Computed values

According to SevenNet-l3i5 (machine-learned potential), intermetallic ScTaIr2 [Pm, no. 6] has a cell volume per atom of 16.5 Å³ per atom.
According to LDA, GaAl3P2As2 [Pmm2] has a cell volume per atom of 21.2 Å³ per atom.